## alpha-Bi₂O₃, (100) surface, 10.8 Å slab
r²SCAN+rVV10 results
CBM depth below vacuum: 1.89 eV

## GaAl₃P₂Sb₂ (space group No. 160)
DFT (PBE) results
formation energy per atom: -0.27 eV per atom